Computed values

| compound | symmetry | case | functional | remark | result | measured |
|---|---|---|---|---|---|---|
| Al | P6/mmm, hexagonal | - | r2SCAN meta-GGA | - | density ρ 2.728 g/cm^3; average nearest-neighbor distance ⟨d$_{NN}$⟩ 2.667 Å; unit cell dimension a 4.556 Å; lattice constant c 2.741 Å; average distance from the Al site to the atoms in its nearest-neighbour shell 2.873 Å | Al (fcc, Fm-3m): density = 2.7 g/cm³ |
| LiScHf$_{2}$O$_{6}$ | R3, rhombohedral | - | N12-SX | - | computed minimum direct energy gap 6.576 eV | - |
| CuCoAl$_{2}$ | P4/mmm, tetragonal | - | WC | - | D(E) averaged from about 0.2 eV below to about 0.2 eV above E$_{F}$ 0.527 states/eV per atom; mean Fermi velocity ⟨v$_{F}$⟩ 4.689 10⁵ m/s | - |
| α-Ta$_{2}$C | - | -4.5% biaxial strain in the (10-10) plane, other dimensions held | HSE06 hybrid DFT | doubtful | mean Fermi velocity ⟨v$_{F}$⟩ 5.681 10⁵ m/s | - |
| WPt$_{5}$ | P4/mmm, tetragonal | at 4 GPa | OFR2 | - | volume 15.0 Å^3/atom | - |
| YCu$_{2}$Sb | P6$_{3}$/mmc, hexagonal | - | r2SCAN meta-GGA | - | enthalpy of formation -0.54 eV atom⁻¹ | - |
| TaMnPd6 | P4/mmm | - | rVV10 | - | lowest optical-branch frequency at the BZ center (negative for an imaginary mode) 79.13 cm-1 | - |
| titanite-type CaGe$_{2}$O$_{5}$ | C2/c, monoclinic | - | PBEsol0 | - | computed VBM–CBM gap 5.29 eV | - |
| Cr2Ta2C3 | C2/m | - | DFT (PBEsol) | - | volume 10.7 Å^3/atom | - |
| alpha-TeO$_{2}$ | - | - | WC | - | optical absorption threshold at 10 per micron 3.158 eV; R at 589 nm 21.37 %; optical constant n at 589 nm 2.719; extinction coefficient κ (λ = 589 nm) 0.000; optical constant n at 193 nm 2.025; extinction coefficient κ (λ = 193 nm) 1.464 | refractive index = 2.26 (at 633 nm) |
| La3Cu7Pd2 | R-3m | - | PET-OMat-S (machine-learned potential) | without LO-TO splitting | top zone-centre optical mode 200 cm-1 | - |
| Rb$_{2}$Al$_{2}$PbSn | P4mm, tetragonal | +4.5% shear strain between [110] and [001] | vdW-DF2 | doubtful | D(E) averaged from about 0.2 eV below to about 0.2 eV above E$_{F}$ 0.199 states/eV per atom | - |